Calculated properties

rev-vdW-DF2 on r²SCAN+rVV10 geometries predicts that a single Ir atom on unsupported pristine trigonal-prismatic (1H) monolayer MoS$_2$ at 4% equibiaxial tensile strain (remark: not checked against measurements; a trap on the path costs more to leave) has an E$_b$ for penetration through the sheet, from the landing site of 1.00 eV.
rev-vdW-DF2 on r²SCAN+rVV10 geometries predicts that one Zn atom on free-standing monolayer h-BN with a single B vacancy whose 3 rim atoms are replaced by O (remark: not checked against measurements) has an E$_b$ for penetration through the sheet, from the landing site of 5.25 eV.